Simulation summary

One impact of a neutral 50 eV Ar atom on amorphous SiO2 with 1.4 free OH per nm² (incident at 75° from the normal, on a line that passes 1.09 Å from O 0.7 Å below the top and 0.87 Å from Si 1.7 Å below the top, slab at 0 K, at the moment of the greatest force on the projectile) was studied in r2SCAN+rVV10 on r2SCAN geometries (remark: not checked against measurements; one trajectory, not a mean; a learned potential made the glass), where its relative potential energy (reference: substrate at rest, projectile far from the surface) equals 18.86 eV.